Calculated properties

compound; symmetry; method; remark; energy of mixing from Ba2ZrTiO6 and Sr2ZrTiO6 in the Fm-3m structure [meV/atom]
BaSrZrTiO6; F-43m; SevenNet-0 (machine-learned potential); doubtful: the cell and its end members may not have kept one structure; 4.544